V_N near the Al<sub>0.5</sub>Ga<sub>0.5</sub>N/GaN(0001) interface, with the Al<sub>0.5</sub>Ga<sub>0.5</sub>N pseudomorphic, Al<sub>0.5</sub>Ga<sub>0.5</sub>N side of interface 1, which is the Ga-polar (0001) face of GaN, 3.5 Å in, 2 Al + 2 Ga nearest neighbours / hybrid DFT (HSE06) (remark: one site in one model; shallow levels aren't counted) / most stable defect charge state with the Fermi energy at the valence-band maximum of GaN: 3 e / stable charge state at the CBM of GaN: 1 e
wurtzite zinc(II) oxide [P6<sub>3</sub>mc, #186], Ni incorporated on the Zn sublattice, charge 0, spin 1, about Cs symmetry, nucleus: Zn with 4 O at 1.97 to 1.98 Å, 3.28 Å from the atom with the most spin, mean of 2 alike / PBEsol on HSE06 geometries (remark: rough, as it's sensitive to the k-mesh; the isotropic part lacks core polarization) / a<sub>iso</sub>(⁶⁷Zn): -10.2 MHz / Zn-67 anisotropic HFCC A<sub>dip</sub> (A∥ = A<sub>iso</sub> + 2A_dip): 0.28 MHz
amorphous In-Ga-O with In:Ga = 1:2, undefected host, quenched structure no. 8 / HSE06 ΔSCF on r2SCAN geometries (remark: such values missed their lab check; a learned potential made the glass) / shift of the mean ΔBE (O 1s − In 3d) from its value in crystalline In<sub>2</sub>O<sub>3</sub>: 0.20 eV / change in the average O 1s − Ga 2p binding energy difference relative to crystalline β-Ga<sub>2</sub>O<sub>3</sub>: -0.11 eV
Al(CH<sub>3</sub>) on the Al/Cu-terminated η2-CuAl(001) surface, with a the longest and b the shortest cell axis / rev-vdW-DF2 (remark: this method missed its lab check) / ΔE<sub>f</sub> (vs. Al(s), CH<sub>4</sub>(g), H<sub>2</sub>(g)): 0.30 eV